{"formula": "BaAu3Ge", "sg": "I4mm", "xc": "r²SCAN", "average volume per atom [Å³/atom]": 23.5}
{"formula": "CsTaOBr4", "sg": "C2", "xc": "PBEsol", "orientationally averaged electronic relative permittivity εr,∞": 4.134, "n_avg (long-wavelength limit, mean over directions)": 2.033}
{"formula": "SnV3CGe3", "sg": "P3m1", "case": "same cell size and shape as SnSi3CGe3", "xc": "HSE06", "DOS within ~0.2 eV of EF [states/eV per atom]": 0.279, "spin polarization ratio near the Fermi energy [%]": 92.23, "largest single-site spin moment (m_max) [μB]": 1.823}
{"formula": "LuFClI", "sg": "R3m", "case": "same cell size and shape as LaFClI", "xc": "rVV10", "remark": "without LO-TO splitting", "highest optical phonon frequency at Γ [cm^-1]": 248}
{"formula": "InGa5Sb4As2", "sg": "P1", "xc": "PBEsol", "GH [GPa]": 30.55, "E_Hill [GPa]": 77.12, "Poisson's ratio νH in the Hill approximation": 0.262, "Vickers hardness (empirical model) [GPa]": 4.613, "polycrystalline longitudinal elastic wave velocity vl [km s⁻¹]": 4.130, "transverse acoustic velocity vT in polycrystalline form [km s⁻¹]": 2.345}
{"formula": "wurtzite gallium monoarsenide", "case": "under biaxial strain of +3% in the (11-20) plane, other dimensions fixed", "xc": "LDA", "E_strain [meV per atom]": 20.97, "average in-plane normal stress (+ tensile, − compressive) [GPa]": 4.692}
{"formula": "LiBaIrH6", "sg": "F-43m", "xc": "revTPSS", "average volume per atom [Å³/atom]": 12.3}
{"formula": "Ge2SSe", "sg": "R-3m", "xc": "PBEsol", "average volume per atom [Å³/atom]": 20.2}
{"formula": "TaNb3S8", "sg": "R3m", "xc": "HSE06+D3(BJ)", "calculated band gap [eV]": 0.00}
{"formula": "BaInGa3", "sg": "I-4m2", "case": "under biaxial strain of +2% in the (001) plane", "xc": "r2SCAN-L", "calculated band gap [eV]": 0.00}
{"formula": "BaMn2Sb2O", "sg": "P4/mmm", "case": "on the lattice of BaMn2As2O", "xc": "PBEsol", "DOS within ~0.4 eV of EF [states/eV per atom]": 0.690, "maximum zone-centre vibrational frequency of the computational cell [cm^-1]": 332.4, "largest single-site spin moment (m_max) [μB]": 2.728}
{"formula": "MgHf3P4", "sg": "Pm-3m", "xc": "WC", "average volume per atom [Å³/atom]": 17.8}